1. clean TiN (100) facet, reaction [C5H7O2]* + Mo(cht)(CO)3 → [C5H7O2]Mo(cht)(CO)2* + CO (Mo(cht)(CO)3 = tricarbonyl(cycloheptatriene)molybdenum) at a full inhibitor layer of acetylacetone (enol) (bound by Hacac → C5H7O2* + ½ H2; 3.4 per nm²), 1.78 nm² surface unit cell, gas-phase pressure of 10 Pa: transition-state theory on optB88-vdW//r²SCAN+rVV10 (remark: not checked against measurements; from a constrained structure, not a true saddle; its electronic state is in doubt; with estimated vibrations) log k (base 10, k in s⁻¹) for the surface reaction from the adsorbed state at 250 °C -39.9
2. clean copper (111) surface, reaction [C4H2S]H* + RuO4 → [C4H2S]ORuO2(OH)* at a full inhibitor layer of thiophene (bound by thiophene → C4H3S* + ½ H2; 4.7 per nm²), 1.48 nm² supercell: r²SCAN+rVV10 (remark: not checked against measurements) TS energy relative to separated reactants -0.31 eV, E(adsorbed products) − E(separated reactants) -2.12 eV
3. clean ruthenium (0001) surface, reaction Cu(hfac)2 → Cu(hfac)* + hfac* (Cu(hfac)2 = bis(hexafluoroacetylacetonato)copper), 1.57 nm² supercell: RPBE//r²SCAN+rVV10 (remark: r2SCAN+rVV10 missed its lab check on barriers; a higher saddle may lie on the way; an unconfirmed saddle) TS energy relative to separated reactants 0.37 eV
4. amorphous SiO₂ surface with an OH density of 4.1 nm⁻², reaction O-H* + Ir(MeCp)(chd) → O-Ir(chd)* + MeCpH (Ir(MeCp)(chd) = (1,3-cyclohexadiene)(methylcyclopentadienyl)iridium), 1.45 nm² supercell: rev-vdW-DF2//r²SCAN+rVV10 (remark: not checked against measurements; one patch of a glass that a learned potential made; the slab has a lower form) E(adsorbed products) − E(separated reactants) -0.41 eV, reaction energy from the separated reactants to the separated products 1.01 eV, product desorption energy 1.42 eV
5. OH-terminated monoclinic HfO₂(1̄11) (2.3 terminal and 2.3 bridging OH nm⁻²), reaction O-H* + Hf(NEtMe)4 → O-Hf(NEtMe)3* + HNEtMe (Hf(NEtMe)4 = tetrakis(ethylmethylamido)hafnium), 1.31 nm² supercell: r²SCAN+rVV10 Hf–O bond length of the newly formed bond in the product 2.09 Å
6. clean tungsten (110) surface, WF6 adsorbed on a full inhibitor layer of acetic acid (bound by AcOH → C2H3O2* + ½ H2; 7.4 per nm²), less one molecule per cell,, 1.48 nm² supercell: optB88-vdW//r²SCAN+rVV10 (remark: not checked against measurements; the adsorbed precursor is ionized, so this holds only at about one per cell) adsorption energy of the intact molecule, negative when bound -1.14 eV